Within r²SCAN+rVV10, Ca1 K2 Se4 Ti1 (P2/m, No. 10) is found to have a calculated direct gap E$_g$,dir of 0.379 eV.
Within HSE12s, Ag1 C2 Rb1 (P4$_2$/mmc, No. 131) is found to have a strong-absorption onset (α = 10 μm⁻¹) of 4.156 eV, an optical reflectance for 589 nm light of 8.968 %, a n at 589 nm of 1.855, a k at 589 nm of 0.000, a n at 193 nm of 1.377 and a k at 193 nm of 0.676.
dicobalt carbide (P$\bar{3}$1m, No. 162) was studied in DFT (PBEsol), where its formation enthalpy equals 0.05 eV/atom. Experiment gives Co2C (orthorhombic, Pnnm) a formation enthalpy of 4 kcal/mol, or 0.0578 eV/atom (298 K).
Au3 Si2 Y1 (P6/mmm, No. 191) was studied in hybrid DFT (HSE06), where its bulk modulus B$_0$ equals 117 GPa.